First-principles data

Calculations on Re segregant at the Σ3 (112)[1-10] STGB in bcc Mo (one solute atom per 0.73 nm²) with PBEsol (remark: the same calculation in r2SCAN missed its lab check) yield a segregation energy at the preferred site with respect to the substitutional position in bulk Mo (negative = exothermic) of -0.15 eV.